Task: estimate the r2SCAN with HSE06's shift result for a-In19.7Sn9.5Zn6.7Al3.6O60.6 (remark: a learned potential made the glass).
Answer: index of refraction at 633 nm 2.071

Task: estimate the r2SCAN with HSE06's shift result for a-Zn35.8Ga11.3O52.8 (remark: a learned potential made the glass).
Answer: index of refraction at 633 nm 2.002

Q: What does r2SCAN with HSE06's shift give for a-In15.6Sn11.4Mg6.5Ge4.6O61.9 (remark: a learned potential made the glass)?
A: The index of refraction at 633 nm is 2.009.

Task: estimate the r2SCAN with HSE06's shift result for a-In29.8Zn7Al4.6O58.6 (remark: a learned potential made the glass).
Answer: index of refraction at 633 nm 2.081

Task: estimate the r2SCAN with HSE06's shift result for a-Sn15.2Zn14.8Ga10O60.1 (remark: a learned potential made the glass).
Answer: index of refraction at 633 nm 2.030

Q: What does r2SCAN with HSE06's shift give for a-In21.7Ga11.3Hf5.8O61.2 (remark: a learned potential made the glass)?
A: The index of refraction at 633 nm is 2.055.

Q: What does r2SCAN with HSE06's shift give for a-Sn20Ga7.6In6.9Zn1.8O63.6 (remark: a learned potential made the glass)?
A: The index of refraction at 633 nm is 2.045.

Task: estimate the r2SCAN with HSE06's shift result for amorphous In45Ga28Ge27 oxide (remark: a learned potential made the glass).
Answer: index of refraction at 633 nm 1.935

Task: estimate the r2SCAN with HSE06's shift result for a-Zn34.4Sn8.1Ga2.7O54.8 (remark: a learned potential made the glass).
Answer: index of refraction at 633 nm 2.066

Task: estimate the r2SCAN with HSE06's shift result for amorphous Si38H35C27 at 2.136 g/cm³ (remark: a learned potential made the glass; this method failed a lab check: refractive index).
Answer: index of refraction at 633 nm 2.431

Q: What does r2SCAN with HSE06's shift give for a-In23.9Sn12.1Mg1.9O62 (remark: a learned potential made the glass)?
A: The index of refraction at 633 nm is 2.098.

Task: estimate the r2SCAN with HSE06's shift result for amorphous In52Zn48 oxide (remark: a learned potential made the glass).
Answer: index of refraction at 633 nm 2.170

Task: estimate the r2SCAN with HSE06's shift result for amorphous Zn68Zr21Ga11 oxide (remark: a learned potential made the glass).
Answer: index of refraction at 633 nm 2.034

Task: estimate the r2SCAN with HSE06's shift result for a-Zn25.3In8Ga7.5Sn3.5O55.7 (remark: a learned potential made the glass).
Answer: index of refraction at 633 nm 2.055

Task: estimate the r2SCAN with HSE06's shift result for a-In16.6Ga15.1Sn6.9O61.4 (remark: a learned potential made the glass).
Answer: index of refraction at 633 nm 2.034

Task: estimate the r2SCAN with HSE06's shift result for a-Si:H (88 at.% Si and 12 at.% H, ρ = 2.258 g/cm³) (remark: a learned potential made the glass; this method failed a lab check: refractive index).
Answer: index of refraction at 633 nm 4.187

Task: estimate the r2SCAN with HSE06's shift result for amorphous Si60B40 at 2.215 g/cm³ (remark: a learned potential made the glass; this method failed a lab check: refractive index).
Answer: index of refraction at 633 nm 3.772

Q: What does r2SCAN with HSE06's shift give for a-Al16.5Zn15.2Si9.5O58.8 (remark: a learned potential made the glass)?
A: The index of refraction at 633 nm is 1.704.

Task: estimate the r2SCAN with HSE06's shift result for amorphous In39Zn32Sn29 oxide (remark: a learned potential made the glass).
Answer: index of refraction at 633 nm 2.093

Task: estimate the r2SCAN with HSE06's shift result for a-Sn27.4Ga4.6Zn3.2O64.9 (remark: a learned potential made the glass).
Answer: index of refraction at 633 nm 2.070

Q: What does r2SCAN with HSE06's shift give for a-Zr26.7Te6.7O66.7 (remark: a learned potential made the glass)?
A: The index of refraction at 633 nm is 2.196.

Task: estimate the r2SCAN with HSE06's shift result for a-Zn24.5Sn10.5In4.2Ge3O57.8 (remark: a learned potential made the glass).
Answer: index of refraction at 633 nm 2.067

Q: What does r2SCAN with HSE06's shift give for a-Al20.8Zn17Si4.7O57.5 (remark: a learned potential made the glass)?
A: The index of refraction at 633 nm is 1.729.

Task: estimate the r2SCAN with HSE06's shift result for a-Sn26.8Zn5.4In3.6O64.3 (remark: a learned potential made the glass).
Answer: index of refraction at 633 nm 2.095